crystal, symmetry, system, functional, remark, result
"initially bare Si(100), with buckled dimers (p(2×2)), after adsorbing 1.7 HCl per nm²", -, 1.18 nm² cell, r²SCAN+rVV10, from a provisional projection, "⟨ICOHP⟩ of Cl–Si bonds, added Cl bound to 1 Si -7.01 eV; mean BO(Cl–Si) by ICOBI, added Cl bonded to 1 Si 0.88"
amorphous InGaZnO4 cooled from the melt at 270 K/ps, -, "O atom (bonded to 3 In and 1 Ga; 2.92 Å from the defect) at an O vacancy holding one H (charge +1; as H on metal; the missing O was bonded to 2 In, 1 Ga and 1 Zn; nearest metals Ga at 1.8 Å, In at 2.2 Å, In at 2.3 Å, Zn at 2.4 Å and In at 3.6 Å)", r²SCAN, "not checked against measurements; a learned potential made the glass; without the cell's charged background, about 0.2 eV higher per unit of positive charge; with the core hole its sign may differ", "initial-state O 1s core-level binding energy shift relative to the O average in the defect-free film 0.04 eV; O 1s BE shift (initial state only, same atom, defective minus pristine) 0.09 eV"
H2O on amorphous SiO2 with fluorine at 4.1 per nm², -, "molecular adsorption, coverage 0.69 nm⁻²", r²SCAN+rVV10, "one small patch, and a learned potential made the glass; the surface is metastable, as it has a lower form", "shortest H-bond length, O-H···O, measured from the adsorbate's H to the acceptor O 2.15 Å; largest change in oxygen-hydrogen bond length on adsorption 0.002 Å"
pristine W(110), -, "reaction Hf(NMe2)4 → C8H23HfN4* + H* (by C-H scission; Hf(NMe2)4 = tetrakis(dimethylamido)hafnium) at a full inhibitor layer of (diethylamino)trimethylsilane (bound by SiMe3(NEt2) → SiC7H18N* + ½ H2; 2.0 per nm²), less one molecule per cell,, A = 1.48 nm² per cell", optB88-vdW//r²SCAN+rVV10, not checked against measurements, "reaction energy to the adsorbed products, relative to the separated reactants -2.26 eV"
HfO2, P42/nmc, interstitial C, HSE, a lower state may be missing; the host's gap may be too narrow; this method missed its lab check, transition level (4+/2+) above E_v 3.64 eV; transition level (4+/2+) below E_c 2.68 eV; transition level (2+/0) above E_v 4.07 eV; transition level (2+/0) below E_c 2.24 eV
subsurface interstitial S under the Ru(0001) surface, -, "1.7 S atoms/nm², most stable site 2.15 to 4.3 Å deep", RPBE on rescaled rev-vdW-DF2 geometries, "the same calculation in rev-vdW-DF2 missed its lab check on pure metals; metastable, as a structure with a displaced host atom lies lower", "absorption energy (S referenced to gas-phase H2S − H2, negative = exothermic) 4.33 eV; energy relative to the adsorbed state S* 6.47 eV"
BBr* + H* → HBr* + B* on Mo(321), -, -, r²SCAN+rVV10//rev-vdW-DF2, not checked against measurements, ΔE_rxn (species adsorbed separately) 1.85 eV
N-doped 3C-SiC (F-43m) with 3.12% of the Si sites substituted (1.5×10²¹ cm⁻³), -, "neutral dopants in a periodic supercell, lattice constants fixed at the undoped r2SCAN values, 3m site symmetry, without SOC", LAK on r²SCAN geometries, not checked against measurements; one dopant per cell can't show mixed charge states, number of delocalized host-band carriers per dopant atom 0.00